Simulation summary

Compound, Space group, Theory, Result
TiPtZnAl, F-43m, DFT (r2SCAN), states at Fermi level with spin-orbit coupling 0.45 per eV per atom; cohesive energy with spin-orbit coupling 4.40 eV/atom
YMg4Cu2, Cmmm, DFT (r2SCAN), theoretical band gap 0.00 eV
ZnNiMnF6, P-31c, r²SCAN+U, mean spins with what they induce (Ni) 2 μB; mean spins with what they induce (Mn) 5 μB
Ca2Mg5P3N2, I4/mmm, DFT (r2SCAN), theoretical band gap 0.00 eV
La6Ge2AsS3, C2/m, r²SCAN+rVV10, shear modulus 42.3 GPa; Young's modulus 106 GPa; Poisson ratio 0.25; density 5.69 g/cm³; hydrostatic bulk modulus 71.1 GPa; universal anisotropy index 0.99
Cr2P5O15, P2/c, r²SCAN+U, electron mass (at 27° from [101]) 6.0 m_e; electron mass (along b) 7.5 m_e
FeZnSb2, P-3m1, DFT (r2SCAN), elastic constant (C11) 107 GPa; elastic constant (C12) 54.1 GPa; elastic constant (C13) 36.4 GPa; elastic constant (C33) 124 GPa; elastic constant (C44) 34.1 GPa; elastic constant (C14) -3.3 GPa
PdZnInGa, I4mm, DFT (r2SCAN), interband ε2 (0.5 eV) 30; interband ε2 (0.75 eV) 41; interband ε2 (1 eV) 62; interband ε2 (1.25 eV) 39; interband ε2 (1.5 eV) 22; interband ε2 (2 eV) 20